DFT results

formula  method  remark  E$_{segr}$ vs the solute in its ground-state site in bulk Al (<0 = bound) [eV]
H diffusion along the Σ11 (113)[1-10] symmetric tilt grain boundary in fcc Al  RPBE  the same calculation in r2SCAN missed its lab check  -0.17